Simulation summary

Task: estimate the optB88-vdW//rev-vdW-DF2 result for CHCCCHCO on the (100) surface of iridium (remark: the same calculation in rev-vdW-DF2 missed its lab check).
Answer: formation energy referenced to gas-phase CH4, H2O and H2 5.53 eV

Q: What does optB88-vdW//rev-vdW-DF2 give for Rh(cyclo[CCHCHCHCH])(CO)2 on Rh(100) (remark: the same calculation in rev-vdW-DF2 missed its lab check; an adsorbate's ring lies on the surface, and has nearly left its metal)?
A: The ΔEf [Rh(s), CH4(g), H2O(g), H2(g) reference] is 5.91 eV.